Simulation summary

## the gas-phase reaction SiF(CH3)3 → SiF(CH2)(CH3) + CH4
rev-vdW-DF2//PBE0-D3(BJ) results
remark: not checked against measurements
reaction enthalpy at 298 K: 220.1 kJ/mol